Simulation summary

* amorphous phase of InGaZnO4 (270 K/ps quench), In atom (with a share of the trapped electrons; neighbours O at 2.20, 2.23 and 2.25 Å; nearest metal Zn at 2.69 Å; 4.03 Å from the defect) at interstitial H (charge -1; as a hydroxyl; nearest metals Zn at 2.5 Å, Ga at 2.8 Å, In at 2.9 Å, Zn at 3.0 Å and Ga at 3.1 Å): HSE06 on r2SCAN geometries (remark: such values missed their lab check, which had only other elements; a learned potential made the glass; metals trap two of the electrons, and in HSE06 such forms are almost never as stable as charge +1; includes a lasting rearrangement of the glass) QCC C_Q for In-115 -413 MHz, asymmetry parameter η of the electric field gradient tensor 0.28
* amorphous mixed oxide of indium, gallium and zinc in the atomic proportions 3:1:1, In atom (bonded to 6 O; to 5 O without the defect; 3.35 Å from the defect) at an O vacancy holding one H (charge +1; as H on metal; the missing O was bonded to 2 In and 1 Zn; nearest metals In at 1.8 Å, Zn at 1.9 Å, In at 2.1 Å, In at 3.3 Å and Zn at 3.4 Å): r2SCAN meta-GGA (remark: such values missed their lab check, which had only other elements; a learned potential made the glass; includes a lasting rearrangement of the glass; the sign means little, as η is near 1) QCC C_Q for In-115 183 MHz, asymmetry parameter η of the electric field gradient tensor 0.97
* amorphous mixed oxide of indium, gallium and zinc in the atomic proportions 5:1:3, In atom (bonded to 6 O; 3.05 Å from the defect) at interstitial H (charge +1; as a hydroxyl; nearest metals Zn at 2.4 Å, In at 2.5 Å, In at 2.8 Å, In at 3.0 Å and In at 3.1 Å): HSE06 on r2SCAN geometries (remark: such values missed their lab check, which had only other elements; a learned potential made the glass) QCC C_Q for In-115 -135 MHz
* amorphous InZnO_x (In/Zn = 5/1), In atom (bonded to 5 O and 1 H; to 6 O without the defect; 1.84 Å from the defect) at an O vacancy holding two H (charge 0; as two H on metals; the missing O was bonded to 4 In and 1 Zn; nearest metals Zn at 1.7 Å, In at 2.4 Å, In at 2.6 Å, In at 2.7 Å and In at 2.7 Å): HSE06 on r2SCAN geometries (remark: such values missed their lab check, which had only other elements; a learned potential made the glass) QCC C_Q for In-115 -369 MHz
* amorphous InGaO_x (In/Ga = 3/1), In atom (bonded to 5 O at 2.06 to 2.26 Å), melt-quench model no. 4, without defects: LAK on r2SCAN geometries (remark: such values missed their lab check, which had only other elements; a learned potential made the glass) QCC C_Q for In-115 -188 MHz
* amorphous mixed oxide of indium, gallium and zinc in the atomic proportions 1:4:1, In atom (bonded to 5 O; to 6 O without the defect; 2.55 Å from the defect) at an O vacancy (charge 0; the missing O was bonded to 1 In and 2 Ga; nearest metals Ga at 1.3 Å, Ga at 1.7 Å, In at 2.5 Å, Ga at 3.1 Å and Ga at 3.4 Å): r2SCAN meta-GGA (remark: such values missed their lab check, which had only other elements; a learned potential made the glass) QCC C_Q for In-115 268 MHz, asymmetry parameter η of the electric field gradient tensor 0.13
* amorphous In-Zn oxide (In:Zn = 1:1), In atom (bonded to 6 O; to 5 O without the defect; 2.71 Å from the defect) at interstitial H (charge -1; as a hydroxyl; nearest metals In at 2.6 Å, In at 2.7 Å, In at 2.7 Å, Zn at 2.9 Å and Zn at 3.1 Å): HSE06 on r2SCAN geometries (remark: such values missed their lab check, which had only other elements; a learned potential made the glass; metals trap two of the electrons, and in HSE06 such forms are almost never as stable as charge +1; includes a lasting rearrangement of the glass) QCC C_Q for In-115 148 MHz
* amorphous mixed oxide of indium, gallium and zinc in the atomic proportions 10:1:1, In atom (bonded to 5 O at 2.04 to 2.33 Å), melt-quench model no. 4, without defects: LAK on r2SCAN geometries (remark: such values missed their lab check, which had only other elements; a learned potential made the glass) QCC C_Q for In-115 172 MHz
* amorphous In2O3, In atom (bonded to 6 O at 2.11 to 2.32 Å), defect-free, quenched sample 2: r2SCAN meta-GGA (remark: such values missed their lab check, which had only other elements; a learned potential made the glass) QCC C_Q for In-115 246 MHz, asymmetry parameter η of the electric field gradient tensor 0.31
* amorphous mixed oxide of indium, gallium and zinc in the atomic proportions 3:1:2, In atom (bonded to 5 O; 2.87 Å from the defect) at an O vacancy holding one H (charge +1; as H on metal; the missing O was bonded to 2 In and 2 Zn; nearest metals Zn at 1.8 Å, In at 2.1 Å, In at 2.5 Å, Zn at 2.6 Å and In at 3.1 Å): LAK on r2SCAN geometries (remark: such values missed their lab check, which had only other elements; a learned potential made the glass) QCC C_Q for In-115 -317 MHz
* amorphous In-Ga-Zn oxide (In:Ga:Zn = 5:1:6), In atom (bonded to 6 O; 2.87 Å from the defect) at interstitial H (charge -1; as H on metal; nearest metals Zn at 1.7 Å, Zn at 1.7 Å, Zn at 1.8 Å, In at 2.9 Å and Zn at 3.3 Å): r2SCAN meta-GGA (remark: such values missed their lab check, which had only other elements; a learned potential made the glass; usually not the lowest form at this charge; includes a lasting rearrangement of the glass) QCC C_Q for In-115 193 MHz, asymmetry parameter η of the electric field gradient tensor 0.69
* amorphous mixed oxide of indium, gallium and zinc in the atomic proportions 1:2:1, In atom (bonded to 5 O; 2.65 Å from the defect) at interstitial H (charge -1; as a hydroxyl; nearest metals Zn at 2.3 Å, Zn at 2.4 Å, Ga at 2.5 Å, In at 2.7 Å and In at 3.0 Å): r2SCAN meta-GGA (remark: such values missed their lab check, which had only other elements; a learned potential made the glass; metals trap two of the electrons, and in HSE06 such forms are almost never as stable as charge +1; the sign means little, as η is near 1) QCC C_Q for In-115 115 MHz, asymmetry parameter η of the electric field gradient tensor 0.99